Computed values

[DFT (PBE)] tetragonal Ga2Co3Ag2Fe3 (space group #99): formation energy from the elements = 0.02 eV/atom
[DFT (PBE)] rhombohedral ZnPbSeTe (space group #160): calculated E_gap = 0.69 eV